DFT results

Q: What does r2SCAN give for SrFeNiP2 (I-4m2)?
A: The 3d-projected electron count per Fe site in the occupied bands is 6.9, the EF-referenced center of mass of the occupied Fe 3d partial DOS is -2.72 eV, the 3d-projected electron count per Ni site in the occupied bands is 8.9, the EF-referenced center of mass of the occupied Ni 3d partial DOS is -2.40 eV, the 3p-projected electron count per P site in the occupied bands is 4.1 and the EF-referenced center of mass of the occupied P 3p partial DOS is -4.02 eV.

Q: What does r²SCAN+rVV10 give for PbLaBr5 (#11)?
A: The 4p-projected electron count per Br site in the occupied bands is 5.4 and the centre of gravity of the occupied Br 4p states with respect to the top of the valence band is -1.39 eV.

Task: estimate the r2SCAN result for EuZnB5O10 (#14).
Answer: 2p-projected electron count per B site in the occupied bands 1.1, centre of gravity of the occupied B 2p states with respect to the top of the valence band -5.36 eV, 2p-projected electron count per O site in the occupied bands 4.9 and centre of gravity of the occupied O 2p states with respect to the top of the valence band -3.20 eV

Q: What does r2SCAN give for HfRuGa2 (P21/m)?
A: The 4p-projected electron count per Ga site in the occupied bands is 2.2 and the EF-referenced center of mass of the occupied Ga 4p partial DOS is -3.74 eV.